Simulation summary

Crystal & System & Functional & Remark & Result \\
\hline
cyclo[CH₂CH₂CH₂CH₂CH₂CH₂]* + * → cyclo[CH₂CH₂CH₂CH₂CH₂CH]* + H* over Rh(100) & - & rev-vdW-DF2 & - & C-H distance in the transition state (breaking bond) 1.59 Å; magnitude of the transition state's imaginary frequency (rigid slab) 657 cm-1; net Bader charge on the adsorbate in the transition state 0.00 e; zero-point correction to the forward barrier -0.13 eV \\
wurtzite gallium mononitride & Sn_Ga–Nᵢ center, lowest-energy structure taken separately for each charge & DFT-HSE06 & the pair may not be bound; not checked against measurements & transition level above the valence band top at a hydrostatic volume change of -1.5% (+2/+1) 1.284 eV; transition level above the valence band top at a hydrostatic volume change of +1.5% (+2/+1) 1.334 eV; transition level above the valence band top at -2% biaxial strain in the (001) plane (+2/+1) 1.189 eV; transition level above the valence band top at +2% biaxial strain in the (001) plane (+2/+1) 1.288 eV; transition level above the valence band top at -1% strain under uniaxial stress along [100] in the most favourable orientation (+2/+1) 1.230 eV; transition level above the valence band top at +1% strain under uniaxial stress along [100] in the most favourable orientation (+2/+1) 1.250 eV \\
Ta solute at the fcc Ir Σ7 (321)[-111] STGB & taking the place of iridium atoms, 3.62 solute atoms per square nanometre & LAK + Landauer transport & the same calculation in r2SCAN missed its lab check on pure metals' clean boundaries; may not be converged & specific resistance added to the clean boundary's 0.107 fΩ m²; specific resistance 0.923 fΩ m²; mean electron reflection probability 64.6 %; Landauer conductance per area 0.6994 ×10¹⁵ S/m² \\
clean rutile GeO₂(110) & ordered monolayer of C6H6O (R-OH → RO* + H*, R = phenyl, H* on a surface anion), 4.2 × 10¹⁴ molecules/cm², 3 per cell & rev-vdW-DF2 & this kind of calculation missed its lab check; sensitive to the slab's thickness; protons moved, so the layer isn't quite the equation's product & monolayer thickness (from the uncoated surface's top atom to the molecules', not counting H) 4.3 Å \\
amorphous In-Zn mixed oxide with a molar In-to-Zn ratio of 2:1 & In atom (with a share of the trapped electrons; neighbours O at 2.12, 2.13, 2.22 and 2.25 Å; nearest metal In at 2.85 Å; 1.96 Å from the defect) at an O vacancy (charge 0; the missing O was bonded to 3 In and 1 Zn; nearest metals In at 2.0 Å, In at 2.1 Å, In at 2.5 Å, Zn at 2.8 Å and In at 3.0 Å) & DFT-r2SCAN & such values missed their lab check, which had only other elements; a learned potential made the glass; it may ionize in a larger cell; the sign means little, as η is near 1 & quadrupole coupling C_Q of ¹¹⁵In 171 MHz; field-gradient asymmetry η 0.91 \\
C on O's site with added H near the interface of amorphous Al2O3 on amorphous InGa3Zn2O8 & 1.0 Å into the amorphous InGa3Zn2O8 from interface 1 & DFT-r2SCAN & one site in one model; one charge is only metastable; the glass itself may hold the carrier; the passivant doesn't stay bonded at the defect; includes a wider rearrangement of the stack; the same calculation in HSE06 missed its lab check & transition level above valence band of amorphous InGa3Zn2O8 (+1/0) 1.78 eV \\
SnO₂ with an amorphous structure & reaction Sn-O + H2O → Sn-OH + H-O of one molecule with one Sn-O bond, one bond chosen for product stability, 1.97 Å long, coordination 5 O at the attacked Sn and 2 Sn at the leaving O, angle at that O 142° & PBE0-D3(BJ) on r²SCAN+rVV10 geometries & a learned potential made the glass; the attacked bond doesn't fully break & calculated gap of the cell at Γ (at the transition state) 3.20 eV; calculated gap of the cell at Γ (in the product) 3.09 eV \\
corundum (aluminium oxide) & C_O–La_Al center, charge +1, spin 1/2, about C1 symmetry, nucleus: La with 9 O at 2.16 to 2.99 Å and 1 C at 2.38 Å, part of the defect, 2.38 Å from the atom with the most spin & DFT-HSE06 & this charge is never the stable one; the isotropic part lacks core polarization & isotropic ¹³⁹La hyperfine coupling a -27.7 MHz; axial ¹³⁹La hyperfine coupling b (A∥ = a + 2b) 15.7 MHz \\
oxygen vacancy near the GeO₂/Ge(001) interface & z = 2.7 Å into a-GeO₂ (z = 0 at interface 1), bonding neighbors: 2 Ge & DFT-HSE06 & one site in one model; one charge is only metastable; includes a wider rearrangement of the stack; its rebonding leaves an atom further out short of a bond; not converged with the cell's size; this method missed its lab check & transition level above valence band of Ge (0/-2) 0.68 eV; transition level below conduction band of Ge (0/-2) -0.01 eV; transition level above valence band of amorphous GeO2 (0/-2) 4.15 eV; transition level below conduction band of amorphous GeO2 (0/-2) 1.04 eV \\
H interstitial in an amorphous Ga-Zn mixed oxide (Ga:Zn = 1:1 by moles of metal) & realization no. 5 of the 162-atom cell, electron chemical potential at the CBM, atomic reference ½H₂ & DFT-r2SCAN & a learned potential made the glass; the activation energy is too high, to judge by measurements & lowest formation energy plus long-range migration barrier (charge +1) 0.46 eV \\
an O vacancy with added 2 H near the interface of amorphous Al2O3 on ZnO(11-20) & 0.5 Å into the ZnO from interface 1 & DFT-HSE06 & one site in one model; the passivant doesn't stay bonded at the defect; a nearby site is lower; a lower state of another sort isn't counted; not checked against measurements & binding energy (positive if bound) relative to 2 separate atoms of interstitial H 5.5 Å into the ZnO (Fermi level at the VBM of ZnO) 1.32 eV; binding energy (positive if bound) relative to 2 separate atoms of interstitial H 5.5 Å into the ZnO (Fermi level at mid-gap of ZnO) 1.32 eV \\
low-density amorphous structure of InGaZnO₄ at 4.75 grams per cubic centimetre & O atom (bonded to 2 In and 1 Zn; 2.88 Å from the defect) at an O vacancy holding one H (charge +1; as H on metal; the missing O was bonded to 2 In and 1 Ga; nearest metals Ga at 1.7 Å, In at 2.2 Å, In at 2.3 Å, Ga at 3.0 Å and Zn at 3.1 Å) & HSE06 on r²SCAN geometries & such values missed their lab check; a learned potential made the glass & quadrupole coupling C_Q of ¹⁷O 5.42 MHz \\
4H-carborundum & Cl_C–Fᵢ center, 4H polytype, charge -1, spin 1/2, on the hexagonal site of C, about C1 symmetry, nucleus: Si with 4 C at 1.85 to 1.88 Å, 2.65 Å from the atom with the most spin & DD-PBE0 on HSE06 geometries & the isotropic part lacks core polarization & isotropic ²⁹Si hyperfine coupling a -42.9 MHz; axial ²⁹Si hyperfine coupling b (A∥ = a + 2b) -1.27 MHz \\
the reaction Pt(CH3)2(cod)* + O* → Pt(CH3)2* + cyclo[CH(O)CH2CH2CHCHCH2CH2CH]* on Pt(111) & cod: 1,5-cyclooctadiene & harmonic transition-state theory on r²SCAN+rVV10//rev-vdW-DF2 & the same calculation in rev-vdW-DF2 missed its lab check on barriers; only an estimate, as no saddle converged & log10 of the forward rate constant in s⁻¹ (200 °C, per site at unit coverages) -2.0; log10 of the forward rate constant in s⁻¹ (300 °C, per site at unit coverages) 1.1; log10 of the forward rate constant in s⁻¹ (400 °C, per site at unit coverages) 3.3; log10 of the backward rate constant in s⁻¹ (300 °C, per site at unit coverages) -2.8 \\
B in a substitutional position at the Σ5 (210)[001] symmetric tilt grain boundary of diamond-type Si & q = 0, areal solute density of 1 per 0.99 nm² & DFT-PBEsol & not checked against measurements; a carrier is delocalized, so it depends on the cell's size & segregation energy from a substitutional site in bulk Si (negative if bound) (most stable site) -0.13 eV \\
hydroxyl-covered monoclinic HfO₂(-111) with OH densities of 2.3 nm⁻² (terminal) and 2.3 nm⁻² (bridging) & surface O atom (bonded to H and Hf, and to Fe of the adsorbate; accepting an H bond from O; 0.1 Å above the adsorbate-free surface's top heavy atom) beside the adsorbed product of the step Fe(CO)5 → Fe(CO)4* + CO, adsorbate coverage of 0.76 per nm² & r²SCAN ΔSCF on r²SCAN+rVV10 geometries & its lab check passed, but had no case like this; the product may have lower forms; less sure, as electrons probably drifted into a level that the hole pulls down & core-level O 1s binding energy (from the vacuum level of the adsorbate-free surface, calibrated to one measured line) 536.77 eV; core-level O 1s binding-energy shift (relative to the substrate's own line) 1.56 eV; final-state (screening) part of the O 1s shift (relative to the substrate's own line) 0.73 eV \\